Formula  Method  Remark  ΔE_elec of reaction [eV]  ΔG_rxn (200 °C, each gas at 1 bar) [eV]  ΔG_rxn (300 °C, each gas at 1 bar) [eV]  ΔG_rxn (400 °C, each gas at 1 bar) [eV]
reaction 1/2 [RuF5]2(g) + 5/6 B2H6(g) → Ru(s) + 5/3 BF3(g) + 5/2 H2(g)  r2SCAN+rVV10//rev-vdW-DF2  this method missed its lab check, putting depositions too far uphill  -8.32  -10.27  -10.62  -10.97